Crystal & Space group & Case & Functional & Remark & Result & measured \\
\hline
PtPdSe4 & P21/c & -2% biaxial strain in the (010) plane & GGA-PBEsol & - & unit cell dimension a 5.617 Å; lattice parameter b 5.895 Å; c-axis lattice parameter 7.652 Å; density ρ 8.093 g/cm^3; average distance from each atom to its closest neighbor 2.418 Å; minimum first-shell distance around Pd 2.434 Å & - \\
hexagonal B2NP & P-6m2, hexagonal & at 3 gigapascals & PBE+D3(BJ) & - & unit cell dimension a 2.897 Å; c-axis lattice parameter 6.178 Å; density ρ 2.464 g/cm^3; average distance from each atom to its closest neighbor 1.672 Å; minimum first-shell distance around B 1.672 Å; maximum first-shell B–neighbour separation r_max 1.672 Å & - \\
trigonal ordered W0.5Mo0.5Se0.25Te1.75 & P3m1, trigonal & biaxially strained by -3% in the (0001) plane & rev-vdW-DF2 & - & avg. in-plane stress (+ = tension) -5.386 GPa & - \\
Co2CCl2 & P-3m1 & - & LDA (VWN) & - & magnetic moment per atom 0.28 μ_B/atom & - \\
orthorhombic As2GaIn2N & Imm2, orthorhombic & biaxially strained by +1.6% in the (010) plane & PET-OMat-S (machine-learned potential) & - & ΔE vs. the undeformed cell 4.084 meV per atom; avg. in-plane stress (+ = tension) 1.808 GPa & - \\
tetragonal IrNi & P4/mmm, tetragonal & - & r²SCAN & - & Debye temperature from elastic constants 416.8 K & - \\
Mo4SSe4Te3 & P3m1 & - & r2SCAN+rVV10 & - & polycrystalline shear modulus in the Voigt-Reuss-Hill approximation 32.96 GPa; Hill Young's modulus EH 79.89 GPa; elastic constant C11 165.4 GPa; elastic constant C12 38.53 GPa; elastic constant C13 11.44 GPa; elastic constant C33 46.70 GPa & - \\
Pb2ZrTiO6 & R3m & +0.8% biaxial strain in the (0001) plane & GGA-PBEsol & - & me* 1.26 mₑ & - \\
Mg3As2 & Pn-3m & - & GGA-PBEsol & - & lowest q = 0 optical phonon frequency ν_opt (minus sign if imaginary) -48.38 cm⁻¹; signed birefringence (nε − nω) 0.000 & - \\
tetragonal GeO4Zr & P-4m2, tetragonal & at 3 gigapascals & GLLB-SC & - & computed direct band gap 2.952 eV & - \\
monoclinic Cd2CrPt2V & Cm, monoclinic & - & GGA-PBE & - & cell volume per atom 20.0 Å3/atom & - \\
monoclinic CN5Nb3Ta3 & Cm, monoclinic & - & r²SCAN & doubtful: it includes the strain energy of another functional's geometry & formation energy -1.13 eV atom⁻¹ & - \\
trigonal ordered W0.5Mo0.5SSe & P3m1, trigonal & - & PBE+D3(BJ) & - & formation energy -0.80 eV atom⁻¹ & - \\
MoSSe & - & free-standing 2D crystal, biaxial strain ε∥ = +1.5% & LDA & - & computed direct band gap 1.368 eV & - \\
C & R-3m & +1.6% biaxial strain in the (0001) plane, other dimensions held & rev-vdW-DF2 & without LO-TO splitting & highest optical phonon frequency at Γ 1470 cm⁻¹ & unstrained C (diamond, Fd-3m): highest zone-centre phonon 1332 cm⁻¹ (single crystal, Raman) \\
orthorhombic As4Ba2Fe3 & Ibam, orthorhombic & - & GGA-PBE & - & magnetic moment per atom 0.00 μ_B/atom & - \\